First-principles data

* Ni3Cu2S4 (R3m): r2SCAN+rVV10 calculated energy gap 0.00 eV
* ReYNSeF2 (P-1): r2SCAN+rVV10 calculated energy gap 1.42 eV
* Ni3Mo3P2S (P-62m): DFT (r2SCAN) calculated energy gap 0.00 eV
* AgLiTe (I-4c2), spin-unpolarized: r2SCAN+rVV10 calculated energy gap 1.19 eV
* In3La2N5 (Cmc21): DFT (r2SCAN) calculated energy gap 0.96 eV
* Zr7CN8 (P-1): hybrid DFT (HSE06) calculated energy gap 0.91 eV
* Be9Ir2W (Pmmn): DFT (r2SCAN) calculated energy gap 0.00 eV
* Ru2O6S (P42/mbc): r2SCAN+rVV10 calculated energy gap 0.27 eV
* TaCoB (P-62m), no spin: DFT (r2SCAN) calculated energy gap 0.00 eV
* MgBe2H6 (C2/c): r2SCANh calculated energy gap 6.16 eV
* NiPrSb (F-43m): hybrid DFT (HSE06) (remark: 4f levels left out) calculated energy gap 0.54 eV
* ZnY2GeO6 (C2/c): DFT (r2SCAN) calculated energy gap 3.78 eV